Q: What does DFT-r2SCAN give for the (001) facet of α-Cu3V2O8 (P-1) (6.1 Å thin film)?
A: The conduction band minimum below the vacuum level is 6.31 eV.

As measured, MnO2 (β, P42/mnm) has an electron affinity of 5.29 eV (pyrolytic, n-type, high vacuum after heat treatment).
Task: estimate the DFT-HSE06 result for the (001) facet of spinel MnO2 (6.0 Å thin film) (remark: not the ground state).
Answer: conduction band minimum below the vacuum level 4.83 eV

Task: estimate the r2SCAN+D3(BJ) result for a free-standing 2D crystal of RhTeBr.
Answer: conduction band minimum below the vacuum level 4.34 eV

Q: What does DFT-PBEsol give for a (11-20) film of BaAlSnH (about 11 Å thick (on the ordered crystal's own axes), with Cl for the outermost H)?
A: The conduction band minimum below the vacuum level is 3.72 eV.

Q: What does HSE12s give for the (010) facet of InGaNAs (Cm) (7.4 Å thin film) (remark: doubtful: this k-mesh is coarse for a metal)?
A: The conduction band minimum below the vacuum level is 4.29 eV.

Q: What does DFT-HSE06 give for the (11-20) facet of ilmenite NiTiO3 (R-3) (10.0 Å thin film) (remark: not the ground state)?
A: The conduction band minimum below the vacuum level is 4.04 eV.

Q: What does HISS give for the (11-20) facet of LaAgSeTe (R-3m) (11.8 Å thin film)?
A: The conduction band minimum below the vacuum level is 2.68 eV.

Q: What does DFT-PBEsol give for the (010) facet of ordered Al0.8Ga0.2P0.6As0.4 (Cm) (5.9 Å thin film)?
A: The conduction band minimum below the vacuum level is 5.17 eV.

Q: What does DFT-r2SCAN give for the (010) facet of Rb2AgNbS4 (Fddd) (6.8 Å thin film)?
A: The conduction band minimum below the vacuum level is 2.56 eV.

Task: estimate the PBEsol+D3 result for a slab cut parallel to the (100) plane of ordered Hg0.5Zn0.5S (roughly 10 angstroms thick, using the ordered phase's crystallographic axes, outermost sulfur atoms replaced by selenium).
Answer: conduction band minimum below the vacuum level 4.23 eV

Task: estimate the DFT-PBEsol result for the (010) facet of ordered PbS0.25Se0.25Te0.5 (Cm) (11.0 Å thin film).
Answer: conduction band minimum below the vacuum level 4.06 eV

Q: What does BEEF-vdW give for the (110) facet of ordered Ba0.25Sr0.75S (P4/mmm) (15.2 Å thin film)?
A: The conduction band minimum below the vacuum level is 2.17 eV.